TiAlC2 [P4/mmm] by HSE → lowest Γ-point phonon frequency excluding acoustic modes (imaginary reported as negative) 238.2 cm-1